With ωB97M-V//ωB97X-D3(BJ), we obtain for gaseous PtCl2(PMe3) (name: dichloro(trimethylphosphine)platinum) a Pt(5d) character of the hole left by vertical ionisation of 56 %, a Cl(3p) character of the hole left by vertical ionisation of 43 % and an rms radius of the hole orbital for vertical ionization of 1.9 Å.